La8GeSe7 [Fm-3m]
functional: r2SCAN+rVV10
dip position in the reflection spectrum: 740 nm
reflectance at the dip: 22 %